{"formula": "Ba6SnGeO2", "sg": "Fm-3m", "xc": "DFT (LDA)", "remark": "doubtful: the cell and its end members may not have kept one structure", "mixing energy relative to Ba₃SnO and Ba₃GeO in the Pm-3m structure [meV/atom]": 2.588}